DFT results

compound & space group & method & maximum spin magnetic moment on a single atom [μ_B] \\
\hline
V₃Ag₂GaO₈ & C2/m & PBE+U & 1.910 \\